{"formula": "Mg2CdTe3", "sg": "Imm2", "xc": "SevenNet-0 (machine-learned potential)", "V/N [A^3/atom]": 35.0}
{"formula": "ordered Mg0.4Zn0.6S0.2Se0.8", "sg": "R3m", "case": "-1.6% isotropic strain within the (10-10) plane", "xc": "DFT-PBEsol", "V/N [A^3/atom]": 22.7}
{"formula": "MgCa2Se3", "sg": "Immm", "xc": "rev-vdW-DF2", "V/N [A^3/atom]": 24.1}
{"formula": "Li2RbSbBr6", "sg": "R-3", "xc": "PET-MAD-S 1.6 (machine-learned potential)", "V/N [A^3/atom]": 34.4}